ordered Zr0.5Ti0.5Co2 (R-3m) / DFT-PBE / net spin moment 0.00 Bohr magnetons per atom
UTc2 (Cmcm) / DFT (r2SCAN) / net spin moment 0.56 Bohr magnetons per atom
KSrNbTcO6 (F-43m) / hybrid DFT (HSE06) / net spin moment 0.00 Bohr magnetons per atom
ThHg2 (P6_3/mmc) / DFT (r2SCAN) / net spin moment 0.00 Bohr magnetons per atom
Hg3SnF6 (C2/m) / DFT (r2SCAN) / net spin moment 0.00 Bohr magnetons per atom
CsCrO2 (Pna2_1) / r2SCAN+U+rVV10 / net spin moment 0.75 Bohr magnetons per atom
Hg2AlCl4 (P-1) / r2SCAN+D4 / net spin moment 0.00 Bohr magnetons per atom
Ag3NiTeF3 (P6_322) / DFT-PBE / net spin moment 0.25 Bohr magnetons per atom
RbPd2Pb (R-3m) / DFT (r2SCAN) / net spin moment 0.00 Bohr magnetons per atom
WBS (P-3m1) / r2SCAN+rVV10 / net spin moment 0.00 Bohr magnetons per atom
hexagonal close-packed osmium / DFT-PBE / net spin moment 0.00 Bohr magnetons per atom
PbAcNi2O6 (Fm-3m) / DFT (r2SCAN) / net spin moment 0.19 Bohr magnetons per atom
K3AuO2 (P4_2/mnm) / DFT-PBE / net spin moment 0.00 Bohr magnetons per atom
LaFeSi (P4/nmm) / r2SCAN+rVV10 / net spin moment 0.00 Bohr magnetons per atom
Na2CdSn (P63/mmc) / DFT-PBE / net spin moment 0.00 Bohr magnetons per atom
HfCo2Si2 (I4/mmm) / DFT-PBE / net spin moment 0.00 Bohr magnetons per atom
TiBAsO6 (P1) / hybrid DFT (HSE06) / net spin moment 0.00 Bohr magnetons per atom
HfFe2Si2 (I4/mmm) / DFT (r2SCAN) / net spin moment 0.00 Bohr magnetons per atom
Hg3F2 (Cmce) / r2SCAN+D4 / net spin moment 0.00 Bohr magnetons per atom
ordered CuHgSeI0.5Br0.5 (P2_1) / HSE06+D3 / net spin moment 0.00 Bohr magnetons per atom
dirhodium trioxide (Rh2O3) (P3m1) / DFT (r2SCAN) / net spin moment 0.00 Bohr magnetons per atom
CaCoN (P4_2/mmc) / DFT-PBE / net spin moment 0.00 Bohr magnetons per atom
LiLa(CN2)2 (I4/mcm) / DFT (r2SCAN) / net spin moment 0.00 Bohr magnetons per atom
Li3Ni4MnO8 (P-1) / DFT (r2SCAN) (remark: the magnetic order is undecided) / net spin moment 0.00 Bohr magnetons per atom
YFeI (P-3m1) / DFT (r2SCAN) (remark: the magnetic order is undecided) / net spin moment 0.39 Bohr magnetons per atom
vanadyl molybdate (VMoO5) (P4/n) / HSE06+D3 / net spin moment 0.00 Bohr magnetons per atom
Li3CuMo2O8 (R-3m) / DFT-PBEsol / net spin moment 0.00 Bohr magnetons per atom
Mn2V5O8 (C2/m) / r2SCAN+U / net spin moment 0.20 Bohr magnetons per atom
Eu3Rh8B6 (Fmmm) / DFT (r2SCAN) / net spin moment 1.19 Bohr magnetons per atom
Cu4Be3B3S10 (C2) / DFT-PBE / net spin moment 0.04 Bohr magnetons per atom
CoNiAl2 (P4/mmm) / DFT (r2SCAN) / net spin moment 0.30 Bohr magnetons per atom
BaI2 (P-62m) / r2SCAN+rVV10 / net spin moment 0.00 Bohr magnetons per atom